According to RPBE ΔSCF on r2SCAN+rVV10 geometries, a surface Ti atom (bonded to 8 Si, and to F of the adsorbate; level with the adsorbate-free surface's top heavy atom; one of 3 alike) beside intact adsorbed hexafluorobutadiene on bare, unpassivated (001) surface of the C54 polymorph of TiSi2 (coverage 0.64 × 10¹⁴ cm⁻²) (remark: its lab check passed, but had no case like this; the thin slab distorts; the surface is metastable, as it has a lower form; its calibration, in a metal, may not carry over; at best metastable, as a reacted form is lower) has a Ti 2p3/2 core-level binding energy (CLBE, Fermi-level reference, aligned to one measured peak) of 453.90 eV. At the r2SCAN ΔSCF on r2SCAN+rVV10 geometries level, a surface Ti atom (bonded to 5 N, and to O of the adsorbate; 0.1 Å below the adsorbate-free surface's top heavy atom) beside intact adsorbed acetic acid on bare (100) face of TiN (coverage 0.86 × 10¹⁴ cm⁻²) (remark: its lab check passed, but had no case like this; its calibration, in a metal, may not carry over) shows a Ti 2p3/2 core-level binding energy (CLBE, Fermi-level reference, aligned to one measured peak) of 454.92 eV.